Q: What does r2SCAN+rVV10//rev-vdW-DF2 give for the reaction Rh(acac)(cod)* → Rh(cod)* + acac* on Rh(111) precovered with 2.5 CH3 per nm² (1.57 nm² cell, acac: acetylacetonate, cod: 1,5-cyclooctadiene) (remark: the same calculation in rev-vdW-DF2 missed its lab check on clean surfaces' barriers; the layer rearranges into a higher form than its reference, and a lower one may exist; the search may have missed a lower arrangement of the layer; any barrier to entering the layer is left out; DFT didn't follow the whole path; the slab's lower magnetic state isn't used)?
A: The energy of the transition state relative to the gas-phase reactant is -2.38 eV.

Q: What does LAK on r2SCAN geometries give for a Zn atom (bonded to 4 O; 2.78 Å from the defect) at interstitial H (charge -1; as a hydroxyl; nearest metals Ga at 2.3 Å, Zn at 2.5 Å, Ga at 2.7 Å, Zn at 2.8 Å and Ga at 2.9 Å) in amorphous Ga-Zn-O with Ga:Zn = 2:1 (remark: such values missed their lab check; a learned potential made the glass; metals trap two of the electrons)?
A: The quadrupole coupling C_Q of ⁶⁷Zn is 31.3 MHz.

Q: What does HSE06 on r2SCAN geometries give for the nearest metal to an H on metal at interstitial H (charge -1) in amorphous In-Ga-O with In:Ga = 1:1 (remark: such values missed their lab check; a learned potential made the glass; some sites include a lasting rearrangement of the glass; most sites probably have a lower form)?
A: The size of the quadrupole coupling C_Q of ⁷¹Ga (mean over 20 sites where that is Ga) is 19.7 MHz, the size of the quadrupole coupling C_Q of ⁷¹Ga (lowest of 20 sites where that is Ga) is 9.9 MHz, the size of the quadrupole coupling C_Q of ⁷¹Ga (highest of 20 sites where that is Ga) is 30.9 MHz, the scatter (1σ) of the size of the quadrupole coupling C_Q of ⁷¹Ga (over 20 sites where that is Ga) is 6.8 MHz, the size of the quadrupole coupling C_Q of ⁷¹Ga (mean over the 7 sites where it's bonded to 3 O and 1 H) is 23.1 MHz and the size of the quadrupole coupling C_Q of ⁷¹Ga (mean over the 12 sites where it's bonded to 4 O and 1 H) is 17.9 MHz.

Task: estimate the DFT (PBEsol) result for H diffusion along the Σ3 (110) twist grain boundary in bcc Mo (remark: the same calculation in r2SCAN missed its lab check).
Answer: migration barrier of the interstitial H (along [1-12]) 0.47 eV and migration barrier of the interstitial H (along [1-1-1]) 0.47 eV

Q: What does BEEF-vdW on rev-vdW-DF2 geometries give for an ordered monolayer of the thiol C8H18S (R-SH → RS* + H*, R = octyl, H* on a surface anion) on bare β-Ga2O3(010) (4.37 molecules per nm², 3 per cell) (remark: this kind of calculation missed its lab check; such changes were mostly too negative)?
A: The change in work function on coating (the step in the vacuum level, with no band bending) is -1.37 eV.

Q: What does PBEsol ΔSCF on r2SCAN geometries give for W on Hf's site next to Y on Hf's site in monoclinic HfO2 (P21/c) (charge +1, atom: Y with 7 O at 2.15 to 2.37 Å, part of the defect) (remark: such values missed their lab check, which had only other elements)?
A: The core-level Y 3d binding-energy shift (relative to Y on Hf's site at charge -1) is 0.59 eV.

Q: What does rev-vdW-DF2//r2SCAN+rVV10 give for hexafluorobutadiene adsorbed on GaN(0001), with OH on three in four of the top Ga atoms and H2O on the rest (coverage 0.95 per nm², intact) (remark: not checked against measurements; the slab has an unscreened polarization field; the surface is metastable, as it has a lower form; at best metastable, as a reacted form is lower in r2SCAN+rVV10)?
A: The adsorption energy (negative if bound) is -0.33 eV.

Q: What does TASK give for oxygen vacancy near the a-Hf0.5Zr0.5O2/a-SiO2 interface (0.3 Å into the amorphous Hf0.5Zr0.5O2 from interface 1) (remark: one site in one model; a lower structure may be missing; the same calculation in HSE06 missed its lab check)?
A: The transition level above valence band of amorphous Hf0.5Zr0.5O2 (+2/0) is 2.99 eV.

Task: estimate the PBE0-D3(BJ)//ωB97X-D3(BJ) result for the homogeneous gas-phase protolytic reaction between TiI4 and HBr producing TiBrI3 and HI (remark: the same calculation in ωB97M-V missed its lab check on transition metals' reaction enthalpies).
Answer: reaction enthalpy at 298 K -8.4 kJ/mol

Q: What does rev-vdW-DF2//r2SCAN+rVV10 give for the reaction Ga(CH3)2* → GaCH3* + CH3* (decomposition of an adsorbed fragment; the group's CH3 moves to a surface Ge atom that is three or more bonds from its site, and its Ga atom bonds to a surface Ge atom that is two bonds from its site) at the two atoms of one dimer (Ge-Ga(CH3)2 and Ge-CH3) on clean Ge(001)-(2×1) apart from the reaction site (2.56 nm² cell) (remark: r2SCAN+rVV10 missed its lab check on barriers; may be too high, as neighbouring dimers tilt alike at a saddle)?
A: The activation barrier is 0.48 eV and the reverse barrier is 0.70 eV.

Q: What does RPBE//rev-vdW-DF2 give for the reaction H2* → 2 H* on Al/Rh-terminated RhAl(110) precovered with 4.9 I per nm² (1.01 nm² cell) (remark: not checked against measurements)?
A: The reaction energy (each species adsorbed separately) is -0.48 eV.

Q: What does r2SCAN ΔSCF give for O on S's site next to Ta on Mo's site in 2H-MoS2 (P63/mmc) (2H polytype, at the measured lattice, charge -1, atom: Ta with 1 O at 2.06 Å and 5 S at 2.44 to 2.45 Å, part of the defect) (remark: such values missed their lab check, which had only other elements; the frozen core may make Ta's shifts 10 to 20% too large)?
A: The core-level Ta 4f binding-energy shift (relative to Ta on Mo's site at charge -1) is 0.25 eV, the initial-state part of the Ta 4f shift (relative to Ta on Mo's site at charge -1) is 0.22 eV and the final-state (screening) part of the Ta 4f shift (relative to Ta on Mo's site at charge -1) is 0.03 eV.

Q: What does optB86b-vdW on r2SCAN geometries give for Os diffusing by the vacancy mechanism in cubic Ta (No. 229) (on Ta's site, paired with a vacancy of Ta) (remark: the same calculation in r2SCAN missed its lab check on differences between solutes)?
A: The activation energy of diffusion with equilibrium vacancies is 5.04 eV and the activation energy of diffusion at a fixed vacancy concentration is 1.85 eV.

Task: estimate the LC-ωPBE-D3(BJ)/SMD//B3LYP-D4 with no outer waters result for the aqueous conversion of [Sn(CH2N5)(OH)(H2O)2] (distorted seesaw, singlet, ligand bound by 1 ring N) to [Sn(CH3N5)(OH)2] (trigonal pyramidal, singlet, ligand bound by 1 ring N, protonated at ring N) (balanced by liquid water; ligand, in any protonation state: 5-aminotetrazolate) (remark: not checked against measurements).
Answer: standard Gibbs energy change at 25 °C -19.3 kJ/mol

Task: estimate the HSE06 hybrid DFT result for a Ge dopant on a Zn site in tetragonal ordered Mg0.5Zn0.5Se (No. 115) (an ordered alloy) (remark: a charge may not be stable; the host's gap may be too narrow).
Answer: transition level above valence band (+2/+1) 1.26 eV, transition level below conduction band (+2/+1) 1.68 eV, transition level above valence band (+1/0) 1.48 eV and transition level below conduction band (+1/0) 1.46 eV

Task: estimate the r2SCAN+rVV10 result for wurtzite-type Zn0.67Mg0.33O containing 4.17 at.% substitutional selenium on an anion basis (stress-free, one quasi-random Zn32Mg16O46Se2 cell) (remark: this method missed its lab check).
Answer: optical permittivity perpendicular to c 3.83 and optical permittivity along c 3.92